{"formula": "β-Si3N4", "case": "pair made of a Si antisite on the N site and the H interstitial (Si_N–H_i), at the N site with 3 Si neighbors (average distance 1.74 Å), spin moment 1 μB in the -1 charge state and 0 μB in the -2 charge state, with the -2 charge state in a metastable structure", "xc": "HISS", "remark": "one charge is never the lowest (negative U); the pair isn't bound at some charges; such values missed their lab check", "photon energy of vertical emission on electron capture at charge -1, if radiative [eV]": 0.32, "vertical optical transition energy for electron ionization at q = -2 [eV]": 2.56, "vertical emission energy for recombination of a valence band hole with the defect in charge state -2 [eV]": 4.07, "E_opt (vertical), hole photoionization to the valence band from charge -1 [eV]": 6.31}
{"formula": "Si1 Ti1", "sg": "Pnma, orthorhombic", "case": "free-standing (010) slab, 1.45 nm thick,, 8-atomic-layer-thick film", "xc": "r²SCAN", "remark": "this method missed its lab check on elements' work functions", "work function [eV]": 3.95}
{"formula": "iron on the nitrogen site in freestanding monolayer h-BN", "xc": "r2SCAN+rVV10+SOC", "remark": "the conduction band edge is a weakly bound state; such values missed their lab check", "E_c − ε(+/2+) [eV]": 7.09, "E_c − ε(0/+) [eV]": 4.04, "E_c − ε(-/0) [eV]": 1.16}
{"formula": "amorphous InGaZnO_x (In/Ga/Zn molar ratio 2/3/1)", "case": "H atom (neighbours Ga at 1.62 Å (which has 3 O), In at 2.17 Å (5 O); nearest O at 2.66 and 2.78 Å) at an O vacancy holding one H (charge 0; as H on metal; the missing O was bonded to 1 In, 2 Ga and 1 Zn; nearest metals Ga at 1.8 Å, Ga at 2.2 Å, In at 2.4 Å, Zn at 2.9 Å and Ga at 3.6 Å)", "xc": "r²SCAN", "remark": "a learned potential made the glass; it may ionize in a larger cell; this form is never the stable one in HSE06", "local s spin magnetization inside the PAW sphere [electrons]": 0.002}
{"formula": "thermal ALD of NiSi on Ni/Si-terminated NiSi(010) (axes b < a < c) from Ni(EtCp)2, then SiCl4, then H2", "case": "doses: 10 Pa for 2 s then 100 Pa for 10 s then 100 Pa for 10 s, with 5 s purges", "xc": "a mean-field microkinetic model on rev-vdW-DF2 (worse than guessing on published processes)", "remark": "this model missed its lab check; growth from the precursor alone may be false; the model has no sink for the precursor's carbon, so any that stays limits growth; no growth of NiSi; that may be false, as this functional puts deposition too far uphill", "net Ni loading per cycle at T = 100 °C [atoms/nm²]": 0.011, "net Si loading per cycle at T = 100 °C [atoms/nm²]": 0.00}
{"formula": "Al diffusion along the fcc Rh Σ3[1-10](111) STGB", "xc": "GGA-PBEsol", "remark": "the same calculation in r2SCAN missed its lab check", "Al–V pair migration energy along [1-10] (Rh sites) [eV]": 1.85, "Al–V pair migration energy along [11-2] (Rh sites) [eV]": 1.85}
{"formula": "amorphous InGaZnO_x (In/Ga/Zn molar ratio 3/1/2)", "case": "O atom (neighbours Ga at 1.87 Å (which has 4 O), Zn at 2.19 Å (4 O), In at 2.31 Å (5 O), In at 2.35 Å (5 O); 2.79 Å from the defect) at an O vacancy (charge +2; the missing O was bonded to 3 In and 1 Zn; nearest metals In at 2.4 Å, In at 2.4 Å, In at 2.4 Å, Zn at 2.9 Å and In at 3.2 Å), broadening = 1 eV, energy calibrated to expt. ZnO peak", "xc": "LAK with a full core hole on r2SCAN geometries", "remark": "such values missed their lab check; a learned potential made the glass", "O K-edge XANES onset energy at σ = 0.25 Mb [eV]": 531.37, "intensity-weighted mean energy of the O K-edge absorption (528–548 eV) [eV]": 538.42, "position of the 1st of 3 absorption peaks at the O K edge [eV]": 533.5, "photon energy of O K-edge absorption peak 2 of 3 [eV]": 540.4, "hν at O K-edge XAS peak 3 of 3 [eV]": 545.9}
{"formula": "fluorinated α-Al2O3 (0001) surface with an F coverage of 15.3 nm⁻²", "case": "ligand transfer F* + B(CH3)3 → CH3* + BF(CH3)2, which hands CH3 to a top Al atom (originally bonded to 3 O and 3 F), 1.37 nm^2 surface supercell", "xc": "RPBE//r2SCAN+rVV10", "remark": "not checked against measurements", "energy of adsorption before the reaction step (negative if bound) [eV]": 0.22, "ΔE_rxn (separated reactants → separated products, lowest-energy surface configuration found) [eV]": 1.46}
{"formula": "the aqueous cleavage of the Si-F bond of Si(OH)3-F by acid hydrolysis with H3O⁺", "case": "2 further explicit waters, etchant at 1 mol/L, associative path", "xc": "DLPNO-CCSD(T)/CBS//B3LYP-D4 plus ωB97M-V/SMD solvation", "remark": "this method missed its lab check; the change with temperature is unreliable; probably too high, as the hydronium must stay beside the bond", "log10(k_Eyring/s⁻¹) per bond at 80 °C with 1 mol/L etchant": -2.9, "log10(k_Eyring/s⁻¹) per bond at 160 °C with 1 mol/L etchant": -1.4}
{"formula": "AlH2(Me-amd) adsorbed on Al-terminated θ-CuAl2(001)", "case": "Me-amd: N,N'-dimethylacetamidinate", "xc": "r2SCAN+rVV10//rev-vdW-DF2", "remark": "the same calculation in rev-vdW-DF2 missed its lab check on binding energies", "harmonic Gibbs free energy of adsorption at 10 Pa and 400 °C [eV]": -0.24}
{"formula": "individual Ir atom on the (100) surface of Ni", "xc": "transition-state theory on r2SCAN+rVV10 with RPBE's prefactor", "remark": "this method missed its lab check on barriers", "jump rate per path along the easiest diffusion direction at 25 °C [s⁻¹]": 3.4e-08, "jump rate per path along the easiest diffusion direction at 100 °C [s⁻¹]": 0.00033, "jump rate per path along the easiest diffusion direction at 250 °C [s⁻¹]": 12, "jump rate per path along the easiest diffusion direction at 400 °C [s⁻¹]": 3900}
{"formula": "elementary step CH3CH(CH3)OH* → CH3CH(CH3)O* + H* on CH2CHCH2-covered Ir(111) with 2.9 preadsorbed CH2CHCH2 per nm²", "case": "cell cross-section 1.03 nm^2", "xc": "optB88-vdW//rev-vdW-DF2", "remark": "the same calculation in rev-vdW-DF2 missed its lab check on clean surfaces' barriers; any barrier to entering the layer is left out", "E_a,app (from the gas-phase reactant) [eV]": -0.04}
{"formula": "Ir1 Si1", "sg": "Pnma, orthorhombic", "case": "Cr dissolved, rich limits from the elemental reference phases or the onset of spontaneous vacancy formation, neglecting secondary compound phases", "xc": "optB86b-vdW on r2SCAN geometries", "remark": "the same calculation in r2SCAN missed its lab check", "equilibrium activation energy for diffusion by the Ir vacancy mechanism, relative to its most stable site (Ir-rich limit) [eV]": 4.38, "activation energy for Ir-vacancy-mediated diffusion at equilibrium under Si-rich conditions, referenced to the most stable site [eV]": 3.08}
{"formula": "adsorbed H2 on Al-terminated Al3Ti(110) carrying 21.4 pre-adsorbed H per nm²", "case": "cell cross-section 1.4 nm^2", "xc": "optB88-vdW//rev-vdW-DF2", "remark": "the same calculation in rev-vdW-DF2 missed its lab check on clean surfaces", "energy of adsorption (negative = exothermic) [eV]": -0.10, "adsorption energy relative to that on the clean surface (positive = destabilized) [eV]": -0.03}
{"formula": "IrO2", "sg": "P42/mnm", "case": "Si migration by the vacancy mechanism, on Ir's site, paired with a vacancy of Ir, rich limits set by the pure elements or spontaneous vacancies, ignoring other compounds", "xc": "RPBE on r2SCAN geometries", "remark": "the same calculation in r2SCAN missed its lab check; diffusion in real samples may be far faster", "activation energy for diffusion including vacancy formation in the iridium-rich limit [eV]": 5.85, "activation energy for diffusion including vacancy formation in the oxygen-rich limit [eV]": 4.02}
{"formula": "vapor-phase conversion of Pt(CH3)2(CO)2 into PtH(CH3O)(CH3)2(CO)2 via CH3OH oxidative addition", "xc": "CCSD(T)//ωB97X-D3(BJ)", "remark": "the same calculation in ωB97M-V missed its lab check on activation energies; its basis overbinds saddles with such heavy atoms, so the barrier is probably too low", "singlet TS enthalpy relative to isolated reactants (T = 298 K) [kJ/mol]": 265.2}
{"formula": "gaseous RhCl5", "xc": "PBE0-D3(BJ)//ωB97X-D3(BJ)", "remark": "the singlet is spin-contaminated, so the true gap may be twice this", "S–T gap (E_singlet − E_triplet) [kJ/mol]": 5.1}
{"formula": "one chlorine atom introduced into the amorphous Ta50N32O18 structure", "case": "in one cell, at the highest saddle of the easiest endless path, with nearby atoms Ta 2.32, Ta 2.43, N 2.53, N 2.54, Ta 2.68, Ta 2.78 Å away", "xc": "r²SCAN", "remark": "a learned potential made the glass; no mode is imaginary here, as the unstable one also moves the host", "Cl vibrational frequency (frozen host, lowest of three modes) [cm-1]": 192, "rigid-host ν_vib(Cl) for the middle of the three modes [cm-1]": 282, "Cl vibrational frequency (frozen host, highest of three modes) [cm-1]": 436}
{"formula": "3C-SiC", "sg": "F-43m, cubic", "case": "Si self-interstitial (Si_i), 3C polytype, charge 0, C2v symmetry, local vibrational mode: the 4th highest of 4, mostly of atoms other than the defect's Si, in a phonon gap", "xc": "r²SCAN", "remark": "its lab check passed, but had no case like this", "harmonic wavenumber ν̃ [cm-1]": 679}
{"formula": "bare Mo(110)", "case": "band of the antisymmetric C-H stretch of CH3 bonded to In (2 modes per cell) at the reacting site after the step InMe3 → InMe2* + Me*, 1.1 nm² cell", "xc": "rev-vdW-DF2", "remark": "the product may have lower forms", "mean length of the bonds involved in the stretch [Å]": 1.099}
{"formula": "amorphous Ga-Zn-O with Ga:Zn = 1:2", "case": "O atom (bonded to 1 Ga and 2 Zn; 3.74 Å from the defect) at interstitial H (charge +1; as a hydroxyl; nearest metals Zn at 2.4 Å, Zn at 2.4 Å, Zn at 2.4 Å, Ga at 2.6 Å and Zn at 2.8 Å)", "xc": "LAK on r2SCAN geometries", "remark": "such values missed their lab check; a learned potential made the glass; includes a lasting rearrangement of the glass", "¹⁷O NMR quadrupolar coupling parameter C_Q [MHz]": 4.69}
{"formula": "bixbyite In2O3", "sg": "Ia-3", "case": "Cd on In's site, charge 0, spin 1/2, on the In site with 6 O at a mean 2.19 Å, about C2 symmetry, nucleus: O with 1 Cd at 2.14 Å and 3 In at 2.19 to 2.24 Å, with the most spin, mean of 2 alike", "xc": "DD-PBE0 on HSE06 geometries", "Fermi contact hyperfine coupling a_iso of ¹⁷O [MHz]": -28.4, "¹⁷O anisotropic HFCC A_aniso (A∥ = A_iso + 2A_aniso) [MHz]": -41.0, "oxygen-17 quadrupole coupling constant (QCC) [MHz]": -5.13, "Voronoi spin population of the atom [electrons]": 0.249}
{"formula": "rutile SnO2", "sg": "P42/mnm", "case": "Ga on Sn's site next to a vacancy of O, charge +2, spin 1/2, about Cs symmetry, nucleus: Sn with 6 O at 2.04 to 2.08 Å, 4.7 Å from the atom with the most spin", "xc": "DD-PBE0 on HSE06 geometries", "remark": "the isotropic part lacks core polarization", "Fermi contact term of the ¹¹⁹Sn hyperfine interaction [MHz]": 10.8, "¹¹⁹Sn dipolar hyperfine coupling T (A∥ = a_iso + 2T) [MHz]": 0.32}
{"formula": "vapor-phase conversion of RhH(CO)3 into RhH2(SiCl3)(CO)3 via SiHCl3 oxidative addition", "xc": "ωB97X-D3(BJ)", "reaction entropy ΔS_r (298 K, 1 bar) [J/(mol K)]": -175.7, "ZPE contribution to the enthalpy of reaction [kJ/mol]": 4.8}